First-principles data

Calculations on vacant O site near the junction of SiO2 with the (111) surface of Si (layer: amorphous SiO2, distance from interface 2: 1.0 Å, bonded atoms: 2 Si) with DFT-r2SCAN (remark: one site in one model; one charge is only metastable; the same calculation in HSE06 missed its lab check) yield a +1/0 CTL with respect to the VBM of Si of -2.40 eV.